Simulation summary

According to rev-vdW-DF2, the dissociation of adsorbed BH₃ to adsorbed BH₂ and H on Ru(0001) with 2.5 preadsorbed acetylacetonate ligands per nm² (1.59 nm² cell, acac: acetylacetonate) (remark: this method missed its lab check on clean surfaces' barriers; the clean surface's cell may differ in width; the top lies below the separated reactants or products) has a ΔEa,app (covered − clean), with gas-phase reference states of 0.07 eV.
According to RPBE//rev-vdW-DF2, MoCl₄* + B* → MoCl₃* + BCl* over Mo(110) at an B precoverage of 23.2 per nm² (surface cell area 1.12 nm²) (remark: the barrier may be too high, as the path starts above the reactants' lowest state) has a ΔEa,app (covered − clean), with gas-phase reference states of 0.66 eV.